DFT results

1. Ga2AlAs3 [I-4m2]: MACE-MPA-0 (machine-learned potential) (remark: without LO-TO splitting) highest-frequency Γ mode without LO–TO splitting 337 1/cm
2. In₃As₂Sb [P3m1]: DFT-PBEsol a-axis length 4.396 angstrom, lattice constant c 10.78 angstrom, mass density 5.669 g/cm3, mean nearest-neighbour (NN) spacing 2.658 angstrom
3. lithium palladium gallium hydride LiPdGaH₆ [P-31c]: PET-MAD-S 1.6 (machine-learned potential) bulk modulus B 58 GPa
4. InCa₂SbO₆ [P4/mmm]: DFT-PBEsol volume 13 Å³ per atom
5. Sn₂CGe [P3m1]: DFT-PBEsol single-crystal elastic constant C13 48.43 GPa, single-crystal elastic constant C33 156.9 GPa, single-crystal elastic constant C44 31.33 GPa, polycrystalline Poisson's ratio ν (Hill average) 0.312, Vickers hardness (empirical model) 4.796 GPa, vL (polycrystal) 4.349 km s⁻¹
6. Eu3CeO4 [Amm2], at 15 GPa: DFT-PBE a-axis length 3.698 angstrom, lattice parameter b 7.379 angstrom, lattice constant c 10.43 angstrom, mass density 7.698 g/cm3, mean nearest-neighbour (NN) spacing 2.235 angstrom, mean bond length between the Eu site and its 4 nearest neighbours 2.273 angstrom
7. Heusler Co₂ZnGe, lattice parameters set to FeCo₂Ge values: DFT-PBEsol density of states within about 0.2 eV of the Fermi energy 0.644 states/eV per atom, average vF 2.667 10⁵ m/s, spin polarisation of the electronic states near the Fermi level 19.52 %, largest single-site spin moment (m_max) 0.091 Bohr magnetons, direction-averaged ωp 4.272 eV, product of resistivity and electron mean free path, averaged over directions 12.05 10⁻¹⁶ Ω m²
8. LiCu2H6 [P321], on the lattice of LiAg2H6: DFT-PBEsol mean nearest-neighbour (NN) spacing 1.778 angstrom, mean bond length between the Cu site and its 6 nearest neighbours 1.717 angstrom
9. MgSnAl4O8 [F-43m]: SevenNet-l3i5 (machine-learned potential) softest optical mode frequency at q = 0 (negative if unstable) 153.6 1/cm
10. Ag₄SrPSb [R3m], biaxial ε∥ = -3%, (0001) plane: PET-OMat-S (machine-learned potential) volume 21 Å³ per atom
11. calcium indium silicide CaIn₂Si₂ [P4mm], biaxial ε∥ = +1%, (001) plane: DFT-PBEsol a-axis length 4.393 angstrom, lattice constant c 7.107 angstrom, mass density 3.946 g/cm3, mean nearest-neighbour (NN) spacing 2.780 angstrom, shortest center-to-vertex distance in the Si coordination polyhedron 2.692 angstrom, longest Si–X distance (X = first-shell neighbor) 3.195 angstrom
12. B₂NAs [P3m1]: rev-vdW-DF2 heat of formation 0.3 eV/atom